First-principles data

Formula, Space group, Method, Result
La2 Mg1, No. 123, HSE06 hybrid DFT, volume 34.1 Å³ per atom
Ca1 Se2, No. 15, r2SCAN meta-GGA, density 4.232 g/cm³; mean distance to the nearest neighbour 2.634 Å; lattice constant a 9.397 Å; lattice constant b 4.553 Å; lattice constant c 8.451 Å; β of the conventional cell 120.7 °